DFT results

crystal & space group & functional & ΔEf [eV/atom] & measured \\
\hline
hexagonal Hf₆RhSe₂ & P6̄2m & r²SCAN & -0.7 & - \\
monoclinic Ba₂RhSn₂ & C2/m & r²SCAN & -0.7 & - \\
FeNi3 & Pmmn & r²SCAN & -0.1 & - \\
orthorhombic YNiGe₂ & Immm & r²SCAN & -0.7 & - \\
monoclinic MnAu₂Zn₆ & C2/m & r²SCAN & -0.1 & - \\
orthorhombic LaWN₃ & Pmc2₁ & r²SCAN & -1.2 & - \\
orthorhombic CaMnHf₂N₄ & Cmcm & r²SCAN & -1.5 & - \\
monoclinic AuSe & C2/c & r²SCAN & -0.1 & AuSe (β, C2/m): formation enthalpy = -3.9 kJ/mol (298 K) \\
tetragonal RhPt₇Bi₂Sb₂ & I4/mmm & r²SCAN & -0.2 & - \\
triclinic CaAu₆Sn & P1̄ & r²SCAN & -0.3 & - \\
monoclinic CaLa₂Ni₄In₂ & C2/m & r²SCAN & -0.3 & - \\
monoclinic C₃H₉Cl₂CuNO₂ & P2₁/c & r2SCAN+rVV10 & -0.5 & - \\
orthorhombic KAuTe & Pmma & r2SCAN+rVV10 & -0.7 & - \\
rhombohedral Li₆CoBr₆Cl₂ & R3̄m & r2SCAN+U & -1.6 & - \\
monoclinic KPH₂S₂ & C2/c & r²SCAN & -0.6 & - \\
cubic ScCoRhSn & F4̄3m & r²SCAN & -0.7 & - \\